Task: estimate the r²SCAN result for ZrNi2Pt [Cmcm].
Answer: ρλ product along the least favorable axis 60.2 ×10⁻¹⁶ Ω m²

Task: estimate the r²SCAN result for Ti2CuAl [P4/mmm].
Answer: ρλ product along the least favorable axis 20.2 ×10⁻¹⁶ Ω m²

Task: estimate the r²SCAN result for LaCuSiN [P4/nmm].
Answer: ρλ product along the least favorable axis 45.1 ×10⁻¹⁶ Ω m²

Q: What does r²SCAN give for Y3Ga7Al2 [Cmmm]?
A: The ρλ product along the least favorable axis is 28.1 ×10⁻¹⁶ Ω m².